Simulation summary

crystal & symmetry & system & theory & remark & result \\
\hline
MgTaIr2 & P4/mmm & - & HSE06 & - & volume 16 Å³ per atom \\
W$_{17}$O$_{47}$ & P2/m & - & r2SCAN & - & density of states within about 0.4 eV of the Fermi level 0.217 states/eV per atom \\
TaRh2 & Immm & on the lattice of TaPd2 & r2SCAN & - & bulk modulus 219 GPa \\
Sb$_2$Te$_3$ & R-3m & +1.5% isotropic strain within the (10-10) plane & rev-vdW-DF2 & - & volume 32 Å³ per atom \\
SrZn$_3$Ga & I4mm & +0.75% isotropic strain within the (110) plane & PBEsol & - & theoretical band gap 0.0 eV \\
Hg$_3$Zn$_2$Te$_5$ & Cm & - & PET-OMat-S (machine-learned potential) & without LO-TO splitting & highest zone-center phonon 165 cm⁻¹ \\
rutile WO$_2$ & - & - & r2SCAN+D3(BJ) & - & theoretical band gap 0.0 eV \\
Sc5Ag4Li & P4/mmm & - & HSE06 & - & formation energy -0.2 eV per atom \\